Computed values

Ti2ZrMoSe8, neutral point defect V_Se (next to 1 Mo and 2 Ti) in a sheet, 24-atom supercell | DFT-r2SCAN | density of states within about 0.4 eV of the Fermi level: 0.289 states/eV per atom | spin polarisation near the Fermi level: 27.09 % | net spin moment of the cell: 5.987 μB | largest spin moment on one atom: 1.952 μB
Sc4AgZnGa2 (space group R-3m) | DFT (LDA) | density of states within about 0.4 eV of the Fermi level: 0.766 states/eV per atom
AgSO4 (silver(II) sulphate) (space group P-1), point defect P_S, on 1 of 6 sublattice sites | r2SCAN+rVV10 | density of states within about 0.4 eV of the Fermi level: 0.296 states/eV per atom
ZrPdAs (space group P31m), point defect Al_As (next to 3 Pd and 6 Zr), on 1 of 9 sublattice sites | rVV10 (remark: doubtful: the average over energy may be far from the value at the Fermi level itself, and can even change the other way) | density of states within about 0.4 eV of the Fermi level: 0.578 states/eV per atom
PdZrWSe6, sheet | DFT-r2SCAN | density of states within about 0.4 eV of the Fermi level: 0.248 states/eV per atom
A15 Mo3Sn, point defect Bi_Sn, on 1 of 8 sublattice sites | HISS | density of states within about 0.4 eV of the Fermi level: 0.435 states/eV per atom
V3S4 (space group P63/m), W substituting for V, 1 in 12 | DFT-HSE06 | density of states within about 0.4 eV of the Fermi level: 0.189 states/eV per atom
Sc2CoPt3Si4 (space group P-4m2) | DFT-HSE06 | density of states within about 0.4 eV of the Fermi level: 0.323 states/eV per atom